Na3Cu3P2Se2S6 (P1) by HSEsol (remark: doubtful: it includes the strain energy of another functional's geometry) -> energy relative to the composition-weighted average of Na3Cu3P2S8 and Na3Cu3P2Se8 in their P1 forms 1.836 meV/atom